{"formula": "Mg₃IrAu₂", "sg": "P4/mmm", "case": "(110)-oriented surface, 11.0 Å film", "xc": "GGA-PBEsol", "work function φ [eV]": 4.27}